Computed values

Rb2AgPuCl6 (space group I4/m) by r²SCAN+rVV10 → magnitude of the Pu spin magnetic moment with spin-orbit coupling 4.52 μB, net spin magnetic moment including spin–orbit interaction 4.85 μB per formula unit
Sn2Al3PdSc3 (space group P-62m, no. 189) by r2SCAN → real relative permittivity (n² − k²) at 633 nm 1.8, Im(ε) at 633 nm 24
C14H10ClNO2 (space group Cc, no. 9) by r²SCAN+rVV10 → average atomic basin volume of carbon from Bader analysis 10.0 Å3, average atomic basin volume of hydrogen from Bader analysis 6.0 Å3, average atomic basin volume of oxygen from Bader analysis 16.4 Å3, average atomic basin volume of nitrogen from Bader analysis 13.7 Å3, average atomic basin volume of chlorine from Bader analysis 30.2 Å3
PtBaBr4 (space group I-4m2, no. 119) by r²SCAN+rVV10 → EFG V_zz (Ba) -3.15 ×10²¹ V/m², electric field gradient asymmetry η at the barium nucleus 0.00, Ba quadrupolar coupling constant C_Q (absolute value) 17.9 MHz, highest-frequency Ba NQR line 8.97 MHz, EFG V_zz (Br) 40.4 ×10²¹ V/m², electric field gradient asymmetry η at the bromine nucleus 0.45
Li2BaPaF8 (space group I-4) by r2SCAN → E_above_hull 24 meV per atom, cohesive energy per atom 5.39 eV/atom, density 5.18 g/cm^3, formation energy E_f calculated with spin–orbit coupling (SOC) -3.835 eV/atom
AuRh2Y6 (space group Immm, no. 71) by r2SCAN → first-neighbor distance r(Rh–Rh) 2.62 Å, nearest-neighbour bond length d(Y–Rh) 2.72 Å, nearest-neighbour bond length d(Y–Au) 3.06 Å
ZnK3RbSb2 (space group P6_3/mmc, no. 194) by r²SCAN+rVV10 → CBM effective mass 0.24 m_0
InAgPdHf (space group F-43m, no. 216) by r2SCAN → reflectivity (450 nm) 37 %, reflectivity (550 nm) 39 %, reflectivity (633 nm) 52 %, reflectivity (650 nm) 54 %
gillespite-type CrBaSi4O10 by r²SCAN+U shifted to the HSE06 gap → real part of the refractive index at 589 nm with the electric field perpendicular to c 1.61, refractive index n_c at 589 nm 1.63
Au3Pd7Sc2 (space group Fmmm, no. 69) by r2SCAN → Fermi-level DOS including spin-orbit effects 0.32 per eV per atom
C6H16Cl4N2Pb (space group P2_1/c, no. 14) by r²SCAN+rVV10 → occupation n_2p per N atom 4.0, occupied N 2p band center relative to the valence band maximum -8.39 eV, occupation n_1s per H atom 0.6, occupied H 1s band center relative to the valence band maximum -6.94 eV, occupation n_6s per Pb atom 2.0, occupied Pb 6s band center relative to the valence band maximum -6.20 eV
Li2AuSn2 (space group I41/amd) by r2SCAN → unscreened Drude plasma energy 4.72 eV, smallest principal value of unscreened ħω_p 4.14 eV, lowest plasmon frequency 12.26 eV, total solar absorptance of an opaque surface 45 %, T_vis of a 10 nm film 45 %, energy width ΔE of the hyperbolic window 0.00 eV